## amorphous InGaZnO4 of low density (5.53 g/cm³), O atom (of a hydroxyl; neighbours Ga at 1.88 Å (which has 4 O), In at 2.18 Å (5 O); H at 0.988 Å; 0.99 Å from the defect) at interstitial H (charge +1; as a hydroxyl; nearest metals Ga at 2.3 Å, In at 2.8 Å, In at 2.9 Å, In at 3.2 Å and In at 3.3 Å), 1 eV broadening, energy scale calibrated to ZnO's measured peak
r2SCAN with half a core hole results
remark: such values missed their lab check; a learned potential made the glass
O K-edge absorption threshold (taken at a cross-section of 0.25 Mb): 533.51 eV
centroid energy of the O K-edge absorption spectrum between 528 and 548 eV: 540.25 eV
photon energy of the 1st of 3 absorption maxima at the oxygen K edge: 535.9 eV
O K-edge absorption peak energy (2nd of 3 peaks): 539.3 eV
photon energy at the 3rd of 3 O K-edge absorption maxima: 541.2 eV